a hydrogen-like model (on r2SCAN+rVV10's band mass) run on SnBi2Se4 in R-3m, substitutional Ta impurity at the Bi site (remark: a hydrogen-like estimate) finished: donor ionisation energy E_C − E_D calculated with HSE06 = 0.00 eV, distance of the deepest charge transition level from the closer band edge, calculated with HSE06 = 0.00 eV
the study of a defect in HSE06 (with r2SCAN's lattice and size correction) run on CdTe (cadmium telluride), Cl at an interstitial site finished: donor ionisation energy E_C − E_D calculated with HSE06 = 0.73 eV, defect acceptor charge transition level (CTL) relative to E_V from the HSE06 hybrid functional = 0.78 eV, distance of the deepest charge transition level from the closer band edge, calculated with HSE06 = 0.73 eV
the study of a defect in HSE06 (with r2SCAN+rVV10's lattice and size correction) run on AuSO4 (gold(II) sulfate) in Pbca, substitutional Cd impurity at the Au site finished: donor ionisation energy E_C − E_D calculated with HSE06 = 1.21 eV, defect acceptor charge transition level (CTL) relative to E_V from the HSE06 hybrid functional = 2.33 eV, distance of the deepest charge transition level from the closer band edge, calculated with HSE06 = 1.21 eV
the study of a defect in HSE06 (in r2SCAN+rVV10's lattice) run on WSe2 (tungsten diselenide) in P6_3/mmc, substitutional I impurity at the Se site finished: donor ionisation energy E_C − E_D calculated with HSE06 = 0.22 eV, distance of the deepest charge transition level from the closer band edge, calculated with HSE06 = 0.22 eV